Computed values

Task: estimate the vdW-DF3-opt2 result for Zr2B (R-3m, No. 166).
Answer: mean density of states in a window of roughly ±0.2 eV centred on EF 0.611 states/eV per atom

Task: estimate the HISS+SOC result for YZrGe (P4/nmm).
Answer: mean density of states in a window of roughly ±0.2 eV centred on EF 0.452 states/eV per atom

Task: estimate the HSE result for MoHfTiC3 (Imm2, No. 44).
Answer: mean density of states in a window of roughly ±0.2 eV centred on EF 0.260 states/eV per atom

Q: What does HSE give for W2Si (P-3m1, No. 164)?
A: The mean density of states in a window of roughly ±0.2 eV centred on EF is 0.496 states/eV per atom and the average vF is 7.321 10⁵ m/s.

Q: What does optB88-vdW give for TiSSe (R-3m)?
A: The mean density of states in a window of roughly ±0.2 eV centred on EF is 0.248 states/eV per atom.

Task: estimate the GGA-PBEsol result for LuPd2Ag (P4/mmm) (on the lattice of ScPd2Ag).
Answer: mean density of states in a window of roughly ±0.2 eV centred on EF 0.398 states/eV per atom and average vF 2.597 10⁵ m/s

Q: What does PBEsol+SOC give for PtCoCaO6 (P312, No. 149)?
A: The mean density of states in a window of roughly ±0.2 eV centred on EF is 0.560 states/eV per atom, the largest on-site spin moment is 0.936 μ_B and the maximum on-site orbital magnetic moment (absolute value) is 0.121 μ_B.

Q: What does HSE give for Sn2InNi3 (P6/mmm, No. 191)?
A: The mean density of states in a window of roughly ±0.2 eV centred on EF is 0.213 states/eV per atom, the Voigt–Reuss–Hill shear modulus is 57.20 GPa, the Young's modulus E in the Hill approximation is 148.5 GPa, the elastic modulus C11 is 189.9 GPa, the elastic modulus C12 is 90.99 GPa and the elastic modulus C13 is 74.13 GPa.

Q: What does HISS+SOC give for PdB4 (R-3m, No. 166)?
A: The mean density of states in a window of roughly ±0.2 eV centred on EF is 0.078 states/eV per atom.

Q: What does r²SCAN give for NiPd2Sc3 (P4/mmm, No. 123) (uniaxial [110] strain of -2%)?
A: The mean density of states in a window of roughly ±0.2 eV centred on EF is 0.582 states/eV per atom and the uniaxial stress (+ tensile, − compressive) is -2.342 GPa.

Task: estimate the GGA-PBEsol result for ZrGe2CuN (P4/mmm, No. 123).
Answer: mean density of states in a window of roughly ±0.2 eV centred on EF 0.312 states/eV per atom

Q: What does DFT-LDA give for InPd (P213, No. 198)?
A: The mean density of states in a window of roughly ±0.2 eV centred on EF is 0.274 states/eV per atom.

Task: estimate the DFT-LDA result for TiV2S4Se2 (P-3m1).
Answer: mean density of states in a window of roughly ±0.2 eV centred on EF 0.625 states/eV per atom and largest on-site spin moment 0.001 μ_B

Task: estimate the optB88-vdW result for Cu3SbS4 (P-43m, No. 215).
Answer: mean density of states in a window of roughly ±0.2 eV centred on EF 0.373 states/eV per atom, Voigt–Reuss–Hill shear modulus 20.19 GPa, Young's modulus E in the Hill approximation 55.05 GPa, elastic modulus C11 86.18 GPa, elastic modulus C12 57.81 GPa and elastic modulus C44 25.57 GPa

Task: estimate the DFT-LDA result for VSnS4 (R3m, No. 160) (remark: doubtful: it relaxed to a cell whose proportions differ from the given one's by over 8%).
Answer: mean density of states in a window of roughly ±0.2 eV centred on EF 0.679 states/eV per atom and largest on-site spin moment 0.000 μ_B

Task: estimate the AM05 result for IrCuAl4 (I422).
Answer: mean density of states in a window of roughly ±0.2 eV centred on EF 0.363 states/eV per atom

Task: estimate the AM05 result for AlB2-type ScB2 (P6/mmm).
Answer: mean density of states in a window of roughly ±0.2 eV centred on EF 0.307 states/eV per atom and average vF 6.116 10⁵ m/s

Q: What does sX-LDA give for Ge2SiC (Pmm2)?
A: The mean density of states in a window of roughly ±0.2 eV centred on EF is 0.194 states/eV per atom and the average vF is 10.46 10⁵ m/s.

Q: What does GGA-PBEsol give for CoAsS (Pmn21, No. 31) (+1.2% [010]/[001] shear strain)?
A: The mean density of states in a window of roughly ±0.2 eV centred on EF is 0.087 states/eV per atom, the strain energy per atom is 0.873 meV per atom and the shear component of the stress tensor is 1.635 GPa.

Q: What does r²SCAN give for Ti2Hf3Sc (P-62m, No. 189)?
A: The mean density of states in a window of roughly ±0.2 eV centred on EF is 0.765 states/eV per atom, the polarization-averaged intraband plasma energy is 3.148 eV, the intraband plasma energy for polarisation parallel to the basal plane is 3.357 eV, the c-axis unscreened plasma energy is 2.683 eV, the direction-averaged resistivity scaling figure of merit (ρ0λ) is 18.44 10⁻¹⁶ Ω m² and the in-plane ρ0 × λ (⊥ c) is 17.45 10⁻¹⁶ Ω m².

Task: estimate the HISS result for Cu5Ir2 (C2/m, No. 12).
Answer: mean density of states in a window of roughly ±0.2 eV centred on EF 0.397 states/eV per atom

Task: estimate the r²SCAN result for NiPtGe (F-43m) (on the lattice of PdPtGe).
Answer: mean density of states in a window of roughly ±0.2 eV centred on EF 0.464 states/eV per atom, average vF 5.972 10⁵ m/s, spin polarization near the Fermi level 16.06 % and largest on-site spin moment 0.359 μ_B

Task: estimate the GGA-PBEsol result for Ga3Sc2La (P4/mmm, No. 123) (biaxially strained by -1.6% in the (001) plane).
Answer: mean density of states in a window of roughly ±0.2 eV centred on EF 0.504 states/eV per atom, strain energy per atom 3.216 meV per atom and average in-plane stress (σxx + σyy)/2 (tensile > 0) -1.549 GPa

Q: What does mBEEF give for Ti3Y (Cmcm, No. 63)?
A: The mean density of states in a window of roughly ±0.2 eV centred on EF is 0.930 states/eV per atom.

Task: estimate the GGA-PBEsol result for WMoPt2 (P4/mmm).
Answer: mean density of states in a window of roughly ±0.2 eV centred on EF 0.847 states/eV per atom, average vF 4.162 10⁵ m/s, Voigt–Reuss–Hill shear modulus 161.0 GPa, Young's modulus E in the Hill approximation 412.1 GPa, elastic modulus C11 622.1 GPa and elastic modulus C12 95.82 GPa

Q: What does HSE give for SnSc3 (P63/mmc, No. 194) (same cell size and shape as Ti3Sn)?
A: The mean density of states in a window of roughly ±0.2 eV centred on EF is 1.132 states/eV per atom.

Q: What does MGGAC give for TaNi5 (Cmmm) (on the lattice of VNi5)?
A: The mean density of states in a window of roughly ±0.2 eV centred on EF is 0.719 states/eV per atom.

Q: What does GGA-PBEsol give for V2NbHfC4 (Pmm2, No. 25) (same cell size and shape as HfNbTi2C4)?
A: The mean density of states in a window of roughly ±0.2 eV centred on EF is 0.454 states/eV per atom.

Task: estimate the GGA-PBEsol result for RuLu2P (Amm2, No. 38) (same cell size and shape as La2RuP).
Answer: mean density of states in a window of roughly ±0.2 eV centred on EF 0.603 states/eV per atom, average vF 3.318 10⁵ m/s, polarization-averaged intraband plasma energy 2.962 eV and direction-averaged resistivity scaling figure of merit (ρ0λ) 22.31 10⁻¹⁶ Ω m²

Task: estimate the DFT-LDA result for VTiN (P4/nmm, No. 129).
Answer: mean density of states in a window of roughly ±0.2 eV centred on EF 0.453 states/eV per atom

Task: estimate the HSE12s result for MgAg2Cu (I4/mmm) (+2.4% biaxial strain in the (110) plane).
Answer: mean density of states in a window of roughly ±0.2 eV centred on EF 0.256 states/eV per atom, average vF 14.55 10⁵ m/s and average in-plane stress (σxx + σyy)/2 (tensile > 0) 3.071 GPa

Q: What does DFT-LDA give for NbRuMo2 (F-43m)?
A: The mean density of states in a window of roughly ±0.2 eV centred on EF is 0.976 states/eV per atom.